Q: What does r²SCAN+rVV10 with HSE06 band edges give for the P3_221 SiO2 (10-11)/Fm-3m NaBr (110) interface, fit 2?
A: The valence band offset of SiO2 with respect to NaBr is -4.13 eV and the conduction band offset of SiO2 with respect to NaBr is -1.60 eV.

Task: estimate the r²SCAN+rVV10 with HSE06 band edges result for the P6_3mc GaN (11-20)/Fd-3m Si (110) interface, fit 2.
Answer: valence band offset of GaN with respect to Si -1.68 eV and conduction band offset of GaN with respect to Si 0.402 eV
In experiments on the interface of GaN with Si, the valence band offset is 1.8 eV (in size) and the conduction band offset is 0.5 eV (in size).

Task: estimate the r²SCAN+rVV10 with HSE06 band edges result for the Fm-3m KH (100)/C222_1 BaNb2O6 (021) interface.
Answer: valence band offset of KH with respect to BaNb2O6 2.25 eV and conduction band offset of KH with respect to BaNb2O6 2.41 eV

Task: estimate the r²SCAN+rVV10 with HSE06 band edges result for the Fm-3m Li2Te (111)/R-3c Al2O3 (01-12) interface, fit 2.
Answer: valence band offset of Li2Te with respect to Al2O3 3.45 eV and conduction band offset of Li2Te with respect to Al2O3 -1.83 eV

Q: What does r²SCAN+rVV10 with HSE06 band edges give for the Pnma NdRhO3 (100)/P4_2/mnm MgF2 (100) interface (remark: 4f levels left out)?
A: The valence band offset of NdRhO3 with respect to MgF2 is 3.93 eV and the conduction band offset of NdRhO3 with respect to MgF2 is -3.44 eV.

Q: What does r²SCAN+rVV10 with HSE06 band edges give for Fm-3m Rb2O(110) on Fm-3m RbF(100), fit 2?
A: The valence band offset of Rb2O with respect to RbF is 4.49 eV and the conduction band offset of Rb2O with respect to RbF is -0.507 eV.

Task: estimate the r²SCAN+rVV10 with HSE06 band edges result for the R-3m La2GeI2 (0001)/Fm-3m BaF2 (111) interface.
Answer: valence band offset of La2GeI2 with respect to BaF2 3.84 eV and conduction band offset of La2GeI2 with respect to BaF2 -4.36 eV

Task: estimate the r²SCAN+rVV10 with HSE06 band edges result for Ibam SiS2(010) on P-4m2 InGaSb2(001) [zincblende (100)].
Answer: valence band offset of SiS2 with respect to InGaSb2 -2.76 eV and conduction band offset of SiS2 with respect to InGaSb2 1.01 eV

Task: estimate the r²SCAN+rVV10 with HSE06 band edges result for the C2/m BaBiO3 (111)/R-3m RbTbS2 (10-14) interface (remark: 4f levels left out).
Answer: valence band offset of BaBiO3 with respect to RbTbS2 0.161 eV and conduction band offset of BaBiO3 with respect to RbTbS2 -2.38 eV

Task: estimate the r²SCAN+rVV10 with HSE06 band edges result for the Fmmm Rb2P3 (001)/P2_1/c TaON (11-1) interface.
Answer: valence band offset of Rb2P3 with respect to TaON 2.93 eV and conduction band offset of Rb2P3 with respect to TaON 1.20 eV

Q: What does r²SCAN+rVV10 with HSE06 band edges give for Fm-3m SrS(100) on F-43m CdSe(110), fit 3?
A: The valence band offset of SrS with respect to CdSe is 0.149 eV and the conduction band offset of SrS with respect to CdSe is 2.17 eV.

Q: What does r²SCAN+rVV10 with HSE06 band edges give for the I4/mmm Cs2HgO2 (001)/R-3m NaRhO2 (10-14) interface?
A: The valence band offset of Cs2HgO2 with respect to NaRhO2 is -1.27 eV and the conduction band offset of Cs2HgO2 with respect to NaRhO2 is -1.11 eV.

Task: estimate the r²SCAN+rVV10 with HSE06 band edges result for the Pnnm FeP2 (010)/P-3m1 HfS2 (0001) interface.
Answer: valence band offset of FeP2 with respect to HfS2 0.179 eV and conduction band offset of FeP2 with respect to HfS2 -0.0524 eV

Task: estimate the r²SCAN+rVV10 with HSE06 band edges result for the R-3m Sr3P2O8 (01-12)/F-43m ZnS (110) interface.
Answer: valence band offset of Sr3P2O8 with respect to ZnS -2.25 eV and conduction band offset of Sr3P2O8 with respect to ZnS 1.88 eV

Task: estimate the r²SCAN+rVV10 with HSE06 band edges result for R-3m Sb2Te3(0001) on R-3 NaBiO3(0001).
Answer: valence band offset of Sb2Te3 with respect to NaBiO3 2.68 eV and conduction band offset of Sb2Te3 with respect to NaBiO3 0.258 eV

Task: estimate the r²SCAN+rVV10 with HSE06 band edges result for the P-3m1 HfS2 (0001)/P6_3/mmc WSe2 (0001) interface.
Answer: valence band offset of HfS2 with respect to WSe2 -1.81 eV and conduction band offset of HfS2 with respect to WSe2 -1.38 eV

Task: estimate the r²SCAN+rVV10 with HSE06 band edges result for the R-3c TeO3 (01-12)/P4_2/mnm SnO2 (100) interface.
Answer: valence band offset of TeO3 with respect to SnO2 -0.320 eV and conduction band offset of TeO3 with respect to SnO2 -0.0265 eV

Q: What does r²SCAN+rVV10 with HSE06 band edges give for the R-3m NaYS2 (0001)/Pbam Pb3O4 (110) interface?
A: The valence band offset of NaYS2 with respect to Pb3O4 is 0.156 eV and the conduction band offset of NaYS2 with respect to Pb3O4 is 1.60 eV.

Task: estimate the r²SCAN+rVV10 with HSE06 band edges result for the I-42d ZnSnP2 (110)/I-42d CuInS2 (110) interface.
Answer: valence band offset of ZnSnP2 with respect to CuInS2 0.227 eV and conduction band offset of ZnSnP2 with respect to CuInS2 0.756 eV

Q: What does r²SCAN+rVV10 with HSE06 band edges give for the P6_3mc AlN (0001)A/P6_3/mmc GaS (0001) interface?
A: The valence band offset of AlN with respect to GaS is -2.48 eV and the conduction band offset of AlN with respect to GaS is 0.889 eV.

Task: estimate the r²SCAN+rVV10 with HSE06 band edges result for the P6_3mc CdS (11-20)/Fm-3m YN (100) interface.
Answer: valence band offset of CdS with respect to YN -0.833 eV and conduction band offset of CdS with respect to YN 0.294 eV

Q: What does r²SCAN+rVV10 with HSE06 band edges give for the Pnma CaTiO3 (100)/F-43m ZnS (110) interface?
A: The valence band offset of CaTiO3 with respect to ZnS is -2.32 eV and the conduction band offset of CaTiO3 with respect to ZnS is -1.80 eV.

Task: estimate the r²SCAN+rVV10 with HSE06 band edges result for the R-3m KDyS2 (10-14)/F-43m CdS (110) interface (remark: 4f levels left out).
Answer: valence band offset of KDyS2 with respect to CdS -0.389 eV and conduction band offset of KDyS2 with respect to CdS 0.662 eV

Task: estimate the r²SCAN+rVV10 with HSE06 band edges result for F-43m ZnSe(110) on I-42d CuGaSe2(110).
Answer: valence band offset of ZnSe with respect to CuGaSe2 -0.712 eV and conduction band offset of ZnSe with respect to CuGaSe2 0.265 eV
As measured, the interface of ZnSe with CuGaSe2 has a valence band offset of 0.6 eV (in size, core-level XPS).